DFT results

Calculations on an O atom (bonded to 2 In and 1 Zn; 3.11 Å from the defect) at an O vacancy holding one H (charge +1; as H on metal; the missing O was bonded to 1 In and 2 Zn; nearest metals Zn at 1.8 Å, In at 2.0 Å, Zn at 2.6 Å, Zn at 3.4 Å and Zn at 3.4 Å) in amorphous In-Ga-Zn oxide (In:Ga:Zn = 2:1:3) with r²SCAN (remark: such values missed their lab check; a learned potential made the glass) yield a quadrupole coupling C_Q of ¹⁷O of 5.76 MHz and a field-gradient asymmetry η of 0.41.